Calculated properties

rutile (TiO2), Os(Ti) center, charge +2, spin 1, about C2h symmetry, nucleus: Ti with 6 O at 1.84 to 2.09 Å, 3.05 Å from the atom with the most spin, mean of 2 alike
functional: hybrid DFT (HSE06)
remark: hardly checked against measurements for such a metal
principal ⁴⁷Ti hyperfine value (smallest in size): -4.75 MHz
principal ⁴⁷Ti hyperfine value (middle in size): -5.35 MHz
principal ⁴⁷Ti hyperfine value (largest in size): -7.08 MHz
core-polarization part of the isotropic ⁴⁷Ti hyperfine coupling: 0.07 MHz